Simulation summary

Calculations on MgZnIn4O8 (F-43m) with PW91 yield a compression modulus of 135 GPa.
Calculations on VTaGe2 (#166) with LDA (remark: not the ground state) yield a density of states within about 0.2 eV of the Fermi energy of 0.950 states/eV per atom, an average band velocity magnitude at E_F of 2.864 10⁵ m/s and a largest single-site spin moment (m_max) of 0.000 μ_B.
Calculations on AlSnLuC2 (#115) with optB88-vdW yield a density of states within about 0.2 eV of the Fermi energy of 0.458 states/eV per atom.
With PBEsol, we obtain for Al7Ni (#187) ((0001) in-plane biaxial strain of +2.25%, no out-of-plane cell relaxation) a mean distance to the closest neighbouring atom of 2.711 Å, a shortest bond length from Al to its first coordination sphere of 2.453 Å and a longest Al bond length in the first coordination shell of 2.894 Å.
Calculations on GeSi3O8 (#47) with PET-OMAD-S (machine-learned potential) yield a mean atomic volume of 8.2 Å3/atom.
With MACE-MPA-0 (machine-learned potential), we obtain for RuCdSrO4 (#107) an E_form of -1.55 eV per atom.
Calculations on PtMn3Te4 (#12) (ferromagnetic configuration) with WC yield a calculated band gap of 0.00 eV.
Calculations on Ta8Nb2Ge5 (C2/m) with PBEsol (remark: doubtful: the cells may differ in a second way, such as a distortion that only some of them made, so their differences needn't come from the stated change) yield a density of states within about 0.4 eV of the Fermi energy of 0.502 states/eV per atom.
Calculations on beta-stannous selenide (ε_biax = -2% in the (010) plane) with rev-vdW-DF2 yield a longest Se bond length in the first coordination shell of 2.970 Å and a strain perpendicular to the (010) plane of 0.685 %.
Calculations on Ni2AsSb (P-6m2) (at 8 GPa) with PBEsol+SOC yield a calculated band gap of 0.00 eV.
With PBE, we obtain for 3C-carborundum ((001) in-plane biaxial strain of +3%, no out-of-plane cell relaxation) a mean distance to the closest neighbouring atom of 1.938 Å, a shortest bond length from Si to its first coordination sphere of 1.938 Å and a longest Si bond length in the first coordination shell of 1.938 Å.
With r2SCAN, we obtain for Sc2InGaO6 (Cm) (-0.75% uniaxial strain along [010]) a CBM effective mass of 0.47 m_e.
With WC, we obtain for CuLaPCl (#160) (remark: doubtful: it includes the strain energy of another functional's geometry) an E_form of -0.85 eV per atom.
With PBE, we obtain for Na3Cl2I (#164) (ε_biax = +1.6% in the (0001) plane) a mean atomic volume of 27.2 Å3/atom.
With rVV10, we obtain for SbNbSe4 (#187) an E_form of -0.32 eV per atom.
With LDA, we obtain for NaVSeS (P-6m2) (on the lattice of NaNbSeS) a mean distance to the closest neighbouring atom of 2.553 Å and a V-site bond length averaged over the 6 nearest neighbours of 2.457 Å.